RhPtSb in Pnma, orthorhombic / r2SCAN / theoretical density: 13.46 g/cm^3 / cohesive energy of the solid: 4.83 eV atom⁻¹ / electronic DOS g(EF): 0.211 per eV per atom